detailed balance with unit sticking on rev-vdW-DF2 run on SiCl2I2 adsorbed on the Si-terminated TiSi(210) surface (b < c < a) (remark: this method missed its lab check on binding energies; an adsorbate has partly split; some starts fell apart, so it may be short-lived) finished: desorption rate constant at 200 °C, log10(k/s⁻¹) = -4.5, desorption rate constant at 300 °C, log10(k/s⁻¹) = -0.9, desorption rate constant at 400 °C, log10(k/s⁻¹) = 1.7
r2SCAN+rVV10 run on free-standing (01-11) film of 3 cation layers cut from hexagonal (P-3m1) La2O3, Miller indices referred to a 3.9 × 3.9 × 6.1 Å cell, clean surface (remark: not checked against measurements) finished: average bond length d_avg in cation layer 1 from the surface (mean of both sides of the slab) = 2.408 angstrom, average bond length d_avg in cation layer 2 from the surface (mean of both sides of the slab) = 2.449 angstrom
transition-state theory on optB88-vdW//r2SCAN+rVV10 run on pristine Ru(0001), dichlorobis(cyclopentadienyl)hafnium adsorbed on a full inhibitor layer of aniline (bound by aniline → C6H6N* + ½ H2; 1.9 per nm²), less one molecule per cell,, supercell area of 1.57 nm² (remark: not checked against measurements; with estimated vibrations) finished: activation energy for molecular desorption from the Arrhenius equation at 250 °C = 1.44 eV, log10(k_des/s⁻¹) for molecular desorption at 150 °C = 2.0, log10(k_des/s⁻¹) for molecular desorption at 250 °C = 5.3, log10(k_des/s⁻¹) for molecular desorption at 350 °C = 7.5
ωB97M(2)//PBE0-D3(BJ) run on gas-phase reaction Si(OtBu)4 → Si(OH)(OtBu)3 + Me2C=CH2 (remark: not checked against measurements) finished: ΔH‡_298K for a single step = 234.6 kJ mol⁻¹
transition-state theory on ωB97M-V//r2SCAN+rVV10 run on (2×1) Si(100) with Br on every dimer atom, one each, etch step (*Si)2(*SiBr)SiBr + HBr(g) → (*Si)2SiBr2 + *SiHBr (HBr breaking the Si-Si dimer bond), cell area 1.18 nm² (remark: r2SCAN+rVV10 missed its lab check on barriers) finished: log10 of the rate per vacant site in s⁻¹ for barrier crossing from the gas phase, 1 Torr and 25 °C = -30.9, log10 of the rate per vacant site in s⁻¹ for barrier crossing from the gas phase, 1 Torr and 250 °C = -16.6, log10 of the rate per vacant site in s⁻¹ for barrier crossing from the gas phase, 1 Torr and 600 °C = -8.8, log10 of the rate constant (s⁻¹) from the adsorbed state at 25 °C = -25.1, log10 of the rate constant (s⁻¹) from the adsorbed state at 250 °C = -9.6
scalar-relativistic r2SCAN run on an isolated pair of neutral Ne and Ni atoms, lowest electronic state found, spin-unrestricted finished: net number of unpaired electrons at 1 Å = 0.00, net number of unpaired electrons at 1.1 Å = 0.00, net number of unpaired electrons at 1.2 Å = 0.00, net number of unpaired electrons at 1.3 Å = 0.00, net number of unpaired electrons at 1.4 Å = 0.00, net number of unpaired electrons at 1.6 Å = 2
transition-state theory with Eckart tunneling on r2SCAN-D4//ωB97X-D3(BJ) (ωB97X-V for some structures) run on the gas-phase silylation MoO2(acac)2 + SiH4 → MoO2(SiH3)(acac) + Hacac, Hacac: acetylacetone (enol), acac: acetylacetonate (remark: not checked against measurements) finished: log10(k_∞/cm³ molecule⁻¹ s⁻¹) at 100 °C = -38.9, log10(k_∞/cm³ molecule⁻¹ s⁻¹) at 200 °C = -33.6, log10(k_∞/cm³ molecule⁻¹ s⁻¹) at 300 °C = -30.0, log10(k_∞/cm³ molecule⁻¹ s⁻¹) at 400 °C = -27.5
r²SCAN run on low-density amorphous InGaZnO4 (5.24 g/cm³), O atom (bonded to 1 In, 1 Ga and 1 Zn; 2.82 Å from the defect) at an O vacancy holding two H (charge +2; as one H on metal and a hydroxyl; the missing O was bonded to 2 Ga and 1 Zn; nearest metals Ga at 1.8 Å, Zn at 2.0 Å, Ga at 2.7 Å, Zn at 3.1 Å and Zn at 3.6 Å) (remark: such values missed their lab check; a learned potential made the glass) finished: oxygen-17 quadrupolar coupling C_Q = 5.66 MHz, quadrupole asymmetry parameter η = 0.15
CCSD(T)//ωB97X-D3(BJ) run on capture of a free electron by vapor-phase SnH2(CO) with dissociation to SnH2⁻ + CO (remark: not checked against measurements) finished: minimum energy thermochemically required for the reaction at 0 K = -0.79 eV
r2SCAN ΔSCF on r2SCAN+rVV10 geometries run on fluorinated monoclinic HfO2(-111), with 18.3 F per nm², C atom (bonded to O and 2 C; one of 2 alike) of intact adsorbed hexafluoroacetylacetone (enol), coverage 0.76 per nm² (remark: not checked against measurements; the surface is metastable, as it has a lower form; a bond of the surface opens) finished: C 1s core-electron binding energy (CEBE) shift relative to C attached to O and 2 C in hexafluoroacetylacetone vapor, with heavy neighbors 1.31, 1.36 and 1.52 Å away = 0.09 eV, initial-state part of the C 1s shift (relative to C bonded to O and 2 C in gaseous Hhfac, 1.31, 1.36 and 1.52 Å from its heavy neighbours) = 1.21 eV, final-state (screening) part of the C 1s shift (relative to C bonded to O and 2 C in gaseous Hhfac, 1.31, 1.36 and 1.52 Å from its heavy neighbours) = -1.12 eV
r2SCAN+rVV10 run on CuCl2(001), ligand transfer Cl* + HCOOH → HCOO* + HCl, which hands HCOO to a top Cu atom (originally bonded to 4 Cl), 1.67 nm² cell (remark: a lower magnetic state may exist) finished: ZPE correction to the adsorption energy before reaction = 0.02 eV, ΔZPE of reaction (separated reactants → separated products) = -0.11 eV
optB88-vdW//rev-vdW-DF2 run on the reaction Co(CH2CHCH2)(CO)3* → Co(CH2CHCH)(CO)3* + H* on Co/Si-terminated CoSi(100) precovered with 14.1 Si per nm², 1.56 nm² cell (remark: the same calculation in rev-vdW-DF2 missed its lab check on clean surfaces' barriers; the surface itself rearranges; the clean surface was searched harder than the layer; the clean surface's cell may differ in width; it binds differently on the clean surface) finished: ΔE_TS relative to the clean surface (gas-phase reference for both) = 1.41 eV
RPBE ΔSCF on r2SCAN+rVV10 geometries run on bare RuAl (110) substrate, Si atom (bonded to 2 Cl, and to 2 Ru of the surface) of intact adsorbed SiCl2, θ = 1.00 nm⁻² (remark: its lab check passed, but had no case like this; at best metastable, as a reacted form is lower) finished: Si 2p3/2 BE (vs. E_F, one-point calibration to experiment) = 100.07 eV
PBEsol Born charges run on Ge(100)-(2×1), with one OH and one H on each dimer, and every OH on the same side of the row, cell's unreacted O-H bonds (2, held in place) around the step O-H* + Hf(NMe2)4 → O-Hf(NMe2)3* + HNMe2, 1.3 nm² cell (remark: not checked against measurements; rough, from few k-points) finished: sum of the infrared intensities of their stretching vibrations before the step, for light polarized along the surface normal = 29 km/mol
r2SCAN+rVV10 run on WF6 adsorbed on bare Al(111), coverage 0.91 per nm², reacted: split into WF5 (on Al) and F (on Al), 1 W-F bond opened (remark: this method missed its lab check; other products may be lower) finished: energy change on reactive adsorption of the gas-phase molecule (negative if exothermic) = -1.57 eV
harmonic transition-state theory on r2SCAN+rVV10//rev-vdW-DF2 run on the reaction WO(OH)Cl2* → WO2Cl2* + H* on Si-terminated tetragonal WSi2(112) (remark: the same calculation in rev-vdW-DF2 missed its lab check on barriers; the surface itself rearranges) finished: log10 of the forward rate coefficient in s⁻¹ at 200 °C = 5.7, log10 of the forward rate coefficient in s⁻¹ at 300 °C = 7.0, log10 of the forward rate coefficient in s⁻¹ at 400 °C = 8.0
RPBE//rev-vdW-DF2 run on the reaction TaNBr3* → TaBr3* + N* on N-terminated ε-TaN(10-11) (remark: this method puts whole depositions too far uphill) finished: energy change of the surface reaction, each species adsorbed on its own = 1.14 eV
optB88-vdW run on WCl6/C54-TiSi2(001), clean surface, adsorbed as the whole molecule, 0.64 per square nanometre (remark: the thin slab distorts; the surface is metastable, as it has a lower form; at best metastable, as a reacted form is lower in r2SCAN+rVV10) finished: closest bonding distance of adsorbate Cl to surface Ti = 2.40 angstrom
ωB97M-V//ωB97X-D3(BJ) run on gas-phase dissociation InMe(acac)⁻ → In(acac) + CH3⁻, acac: acetylacetonato (remark: not checked against measurements) finished: energy of dissociation at 0 K = 2.25 eV
PBEsol on rescaled r2SCAN geometries run on MoP (P-6m2), free-standing 2.39 nm thick (0001) film, 15 atomic layers, both faces Mo-terminated, 300 K, current along [1-100] (remark: not checked against measurements) finished: Sharvin conductance per width G_Sh/W at a Fermi-level offset of -0.2 eV = 19.4 G₀/nm, Sharvin conductance per width G_Sh/W at a Fermi-level offset of -0.1 eV = 19.6 G₀/nm, Sharvin conductance per width G_Sh/W at a Fermi-level offset of +0.1 eV = 18.3 G₀/nm, Sharvin conductance per width G_Sh/W at a Fermi-level offset of +0.2 eV = 17.3 G₀/nm
LAK on r2SCAN geometries run on amorphous indium gallium zinc oxide with an atomic ratio of In:Ga:Zn = 3:2:1, Zn atom (bonded to 5 O; 4.00 Å from the defect) at an O vacancy (charge 0; the missing O was bonded to 3 In and 1 Ga; nearest metals Ga at 1.4 Å, In at 1.8 Å, In at 2.3 Å, In at 2.9 Å and Ga at 3.7 Å) (remark: such values missed their lab check; a learned potential made the glass; the structure isn't a minimum in HSE06) finished: C_Q (e²qQ/h) of ⁶⁷Zn = -23.5 MHz
LDA run on polar orthorhombic (Pca21) HfO2 with Al on 3.12% of the cation sites, Sc on 3.12% of the cation sites and compensating vacancies on 1.56% of the O sites, stress-free, one quasi-random Hf30AlScO63 cell, uniform polarization reversal with the polar and spacer layers swapping roles (remark: not checked against measurements; another path to the same state is lower) finished: polarization switching barrier = 128.6 meV per formula unit
transition-state theory on optB88-vdW//r2SCAN+rVV10 run on pristine Rh(111), reaction MoCl5 → MoCl4* + Cl*, at a gas pressure of 10 Pa, in a 0.99 nm² simulation cell (remark: r2SCAN+rVV10 missed its lab check on sticking probabilities; its electronic state is in doubt; r2SCAN+rVV10's magnetism here may be an artefact; the product can fall back, so it assumes a further step that takes 1 s) finished: log10 of the net rate per site in s⁻¹ at 150 °C, ignoring competing reactions = 3.1, log10 of the net rate per site in s⁻¹ at 250 °C, ignoring competing reactions = 2.6, log10 of the net rate per site in s⁻¹ at 350 °C, ignoring competing reactions = 2.2, log10 of the net rate per site in s⁻¹ at 450 °C, ignoring competing reactions = 1.9
DD-r2SCAN run on wurtzite GaN (P6_3mc), interstitial Rh, lowest-energy structure taken separately for each charge (remark: not checked against measurements) finished: relaxation volume ΔV_rel of the 0 charge state = 19.8 Å³, slope of the defect formation energy versus biaxial strain in the (001) plane (tensile positive) for charge state 0 = -400 meV/%, strain derivative of the defect formation energy for uniaxial stress along [100] (tensile strain positive), charge state 0, minimum over defect orientations = -157 meV/%, maximum ∂E_form/∂ε over orientations, uniaxial tension along [100] with lateral relaxation, charge state 0 = -116 meV/%
B2GP-PLYP-D3(BJ)//ωB97X-D3(BJ) run on the gas-phase dissociative electron attachment e⁻ + TiCl3(OAc) → TiCl3⁻ + OAc (remark: not checked against measurements) finished: minimum energy thermochemically required for the reaction at 0 K = 2.21 eV
rev-vdW-DF2//r2SCAN+rVV10 run on (110) surface of MgF2, ligand transfer F* + SiHCl(CH3)2 → Cl* + SiHF(CH3)2, which hands Cl to a top Mg atom (originally bonded to 5 F), cell area 1.58 nm² (remark: not checked against measurements; the ligand ends on another atom) finished: reaction energy ΔE = E(separated products) − E(separated reactants) = 0.05 eV, energy of the desorbed gaseous product relative to its adsorbed state = 0.46 eV
r2SCAN+rVV10 run on bare TiN(100), (2,4-dimethylpentadienyl)(ethylcyclopentadienyl)ruthenium adsorbed on a full inhibitor layer of acetylacetone (enol) (bound by Hacac → C5H7O2* + ½ H2; 3.4 per nm²), less one molecule per cell,, 1.78 nm² cell (remark: not checked against measurements; its electronic state is in doubt) finished: ΔE_ads for the molecularly adsorbed state (negative = stable) = -0.60 eV
scalar-relativistic r2SCAN run on free pair of neutral helium and hafnium atoms, lowest-lying state found, rV(r)/(Z_1Z_2) in atomic units (remark: not checked against measurements) finished: interatomic screening function at 0.35 Å separation = 0.111, interatomic screening function at 0.4 Å separation = 0.0895, interatomic screening function at 0.45 Å separation = 0.0727, interatomic screening function at 0.5 Å separation = 0.0592
HSE06 on r2SCAN+rVV10 geometries run on polar Pca2₁ orthorhombic ZrO2, (101) thin film under +2% biaxial strain (remark: not checked against measurements) finished: calculated band-gap energy = 5.5 eV
ωB97X-D3(BJ) run on gaseous CH2⁻, doublet, anion of: methylene finished: Hirshfeld charge on C = -0.80 e, Hirshfeld (stockholder) charge of each H atom = -0.10 e, Hirshfeld N_α − N_β for the C atom = 0.87, Hirshfeld N_α − N_β for each H atom = 0.06
HSE run on GaN (wurtzite), Ca content 12.5% and Si content 12.5% of cation sites, relaxed lattice parameters and positions (zero stress), one Ga36Ca6Si6N48 SQS, no configurational averaging (remark: not checked against measurements) finished: electromechanical coupling coefficient k_t² = 2.1 %
optB88-vdW//rev-vdW-DF2 run on CH2NH adsorbed on Mo/N-terminated β-Mo2N(001) (remark: the same calculation in rev-vdW-DF2 missed its lab check) finished: adsorbate binding energy (negative = attractive) = -2.45 eV, formation energy w.r.t. CH4(g) + NH3(g) + H2(g) = -0.10 eV